Computed values

Compound, Symmetry, Functional, D(E_F) [per eV per atom]
rubidium palladium telluride RbPdTe, "C2/m, no. 12", r2SCAN+rVV10, 0.32
ZrCu2Al4, P21/m, r2SCAN meta-GGA, 0.16
HfRh6Zn5, Cmmm, r2SCAN meta-GGA, 0.36
yttrium ruthenium silicide Y3RuSi3, "Pnma, no. 62", r2SCAN meta-GGA, 0.41
potassium plutonium zirconium sulfide K2PuZrS4, "P2/m, no. 10", r2SCAN meta-GGA, 0.40
Sr2Pt, C2/m, r2SCAN+rVV10, 0.45
palladium rhodium telluride Pd2RhTe2, "Ibam, no. 72", r2SCAN meta-GGA, 0.33
lanthanum nickel palladium silicide La2Ni3PdSi4, "P-4m2, no. 115", r2SCAN meta-GGA, 0.59
LaMg3Rh, P21/m, r2SCAN meta-GGA, 0.45
intermetallic Ti6Ni5Ir, "C2/m, no. 12", r2SCAN meta-GGA, 0.67
intermetallic Sc5Mg4Al, "P4/mmm, no. 123", r2SCAN meta-GGA, 0.80
MnPd2Ag, I4/mmm, r2SCAN meta-GGA, 0.32
manganese gold selenide MnAuSe2, "Ibam, no. 72", r2SCAN+rVV10, 0.080
Ag3BO3, R32, r2SCAN meta-GGA, 0.14
intermetallic NbFePt4, "C2/m, no. 12", r2SCAN meta-GGA, 0.55
cerium niobium tungsten nitride Ce2NbWN6, "P2_1/c, no. 14", r2SCAN meta-GGA, 0.43
1T'-MoTe2, -, r2SCAN+rVV10, 0.21
Cr3MnB4, Pmm2, r2SCAN meta-GGA, 0.48
intermetallic La3Pt4Zn4, "Immm, no. 71", r2SCAN meta-GGA, 0.49
NaO14P4Ru2, "P-1, no. 2", r2SCAN meta-GGA, 0.15
intermetallic PdZn15, "P-6m2, no. 187", r2SCAN meta-GGA, 0.15
In3Si23, Pm-3n, r2SCAN meta-GGA, 0.21
La6Rh3Te, P21/m, r2SCAN meta-GGA, 0.68
silver iridium fluoride Ag6IrF12, "R-3, no. 148", r2SCAN meta-GGA, 0.39